Calculated properties

| Compound | Symmetry | Method | Ratio of coherence conductivity κc to total lattice thermal conductivity κL at room temperature (BTE with the r2SCAN functional) [%] | Ratio of maximum to minimum directional lattice thermal conductivity at room temperature from the Boltzmann transport equation with the r2SCAN functional | Minimum principal component of κph(300 K) from the BTE at the r²SCAN level [W/(m K)] | r2SCAN BTE mode-averaged phonon linewidth normalized by frequency at room temperature [%] | r2SCAN BTE lattice thermal conductivity at room temperature, averaged over x, y and z [W/(m K)] |
|---|---|---|---|---|---|---|---|
| Zn5Te4S | Imm2 | Boltzmann equation in r2SCAN+rVV10 | 1.27 | 1.28 | 7.91 | 1.27 | 9.02 |